| Crystal | Space group | Case | Method | Remark | Result |
|---|---|---|---|---|---|
| Al₃Nb | I4/mmm | one extra Nb atom, having taken the site of one Al, which it pushed off, D022 structure | RPBE + defect scattering theory | not checked against measurements; only the initial slope, as a whole at.% may add far less; less reliable, as a host atom has left its site; may not be converged with the cell's size | Tr(Δρ0)/(3c) (c → 0) 339 μΩ cm per at.% |
| CaSi | Cmcm | interstitial N next to a vacancy of Ca | r2SCAN + defect scattering theory | not checked against measurements | Tr(Δρ0)/(3c) (c → 0) 75.7 μΩ cm per at.%; Δρ0,a/c in the dilute limit 67.2 μΩ cm per at.%; residual resistivity increase per at.% of defects along [010], dilute limit 115 μΩ cm per at.%; dilute-limit defect resistivity per at.% for current along c 44.9 μΩ cm per at.% |